Simulation summary

Compound  Symmetry  expt.  Functional  Remark  ΔHf [eV per atom]
TiMoCS  P-6m2  -  PET-OMat-S (machine-learned potential)  -  -0.80
CuInSeS  Cc  -  DFT-PBE  doubtful: it includes the strain energy of another functional's geometry  -0.44
B31 NiSi  -  formation enthalpy = -20.6 kcal/mol (298 K)  DFT-PBEsol  -  -0.59
Ag2Mg4Ga2Se3S5  P1  -  DFT-PBEsol  -  -0.91